ordered In₁.₅Ga₀.₅S₃ [R3], ε_biax = -3% in the (0001) plane / HSEsol / calculated smallest direct gap 1.548 eV
MgCd3S3Se [Pm], on the lattice of MgZn3S3Se / GGA-PBE / hole mass (harmonic mean over directions) 0.435 m_e
Hf2 N8 Si3 Zr1 [P1], ε_biax = +2% in the (010) plane / HSE06@PBE / calculated smallest direct gap 3.952 eV
LiVS2 [C2/m] / MS2 / net moment 0.00 μB per atom
O9 Pb3 Ti2 Zr1 [Pm] / HSE03 / calculated band gap 3.03 eV
Co1 Cu1 In2 [P6̄m2], 3 GPa / GGA-PBEsol / net moment 0.18 μB per atom
Bi2 Mg1 Se4, isolated sheet / GGA-PBE / ionization potential 4.88 eV
Mg2 O6 Sn1 Zr1 [P4/mmm] / r²SCAN (remark: doubtful: it includes the strain energy of another functional's geometry) / energy of formation -2.24 eV per atom
Mo1 Se4 Sn1 [P6̄m2], ε_biax = -2% in the (0001) plane / rev-vdW-DF2 / calculated band gap 0.00 eV
HfZrVN3 [Imm2] / GGA-PBE / net moment 0.22 μB per atom
alpha-GeTe [R3m], +1.5% uniaxial strain along [11-20] / GGA-PBEsol / mean transverse strain -0.426 %
C2 Nb1 Sn1 [P3̄m1] / GGA-PBEsol / volume 14.3 Å³ per atom